{"formula": "hexagonal La3HfBi5", "sg": "P63/mcm", "xc": "r2SCAN meta-GGA", "shear modulus [GPa]": 30, "Young's modulus [GPa]": 77}
{"formula": "tetragonal PrPaO4", "sg": "I41/amd", "xc": "r2SCAN meta-GGA", "remark": "4f moments left out", "magnetic moment [μB per atom]": 0.00}